Simulation summary

Compound  Symmetry  System  Theory  Remark  Result
Ag2O3Si  P2_12_12_1  native O interstitial (O_i)  r²SCAN with HSE06 band edges  further charges may be stable  number of unpaired electrons in the 0 charge state 0.00; number of unpaired electrons in the -1 charge state 1; number of unpaired electrons in the -2 charge state 0.00
spinel Mg2O4Si  -  O-site N (NO)  r²SCAN with HSE06 band edges  -  number of unpaired electrons in the +1 charge state 2; number of unpaired electrons in the 0 charge state 1; number of unpaired electrons in the -1 charge state 0.00
GeK4Se4  P-43n  native K interstitial (K_i)  r²SCAN+rVV10 with HSE06 band edges  -  number of unpaired electrons in the +1 charge state 0.00; number of unpaired electrons in the 0 charge state 1
B4CaS7  Pmn2_1  B-site Be (BeB), site 4b at 0.25 0.17 0.39  r²SCAN with HSE06 band edges  further charges may be stable  number of unpaired electrons in the 0 charge state 1; number of unpaired electrons in the -1 charge state 0.00